DFT results

According to DSH, Cs2SeCl4Br2 (I4/mmm) (+3% equibiaxial strain in (001)) has a calculated band gap of 3.95 eV.